Calculated properties

CaMnF4 (P4/nbm) by r2SCAN+U -> energy above hull 13 meV/atom, density 3.69 g/cm³
Ni2CuAl (Fm-3m) by r²SCAN -> mean Bader basin volume (Ni) 14.1 Å³, mean Bader basin volume (Cu) 11.2 Å³, mean Bader basin volume (Al) 5.7 Å³
CuAlAt4 (I-4) by r2SCAN+rVV10 -> field gradient Vzz (Cu) -0.31 ×10²¹ V/m², field gradient's asymmetry (Cu) 0.00, quadrupole coupling size (Cu) 1.63 MHz, highest NQR line (Cu) 0.816 MHz, field gradient Vzz (Al) 0.21 ×10²¹ V/m², field gradient's asymmetry (Al) 0.00
AsP3 (Pm) by r2SCAN+rVV10 shifted to the HSE06 gap -> refractive index at 589 nm (at 11° from c) 3.28, refractive index at 589 nm (at 23° from a) 3.89, refractive index at 589 nm (along b) 3.91
Co5Pt6Cu (Cmmm) by r²SCAN -> mean Bader charge (Co) 0.60 e, mean Bader charge (Pt) -0.55 e, mean Bader charge (Cu) 0.35 e
C20H26N4O6 (P-1) by r2SCAN+rVV10 -> mean Bader basin volume (C) 8.5 Å³, mean Bader basin volume (H) 5.3 Å³, mean Bader basin volume (O) 17.5 Å³, mean Bader basin volume (N) 15.2 Å³
Ir2NbAl (P4/mmm) by r²SCAN -> bulk modulus 266 GPa
pyrochlore Eu2Ir2O7 by r²SCAN -> states at the Fermi level 1.07 per eV per atom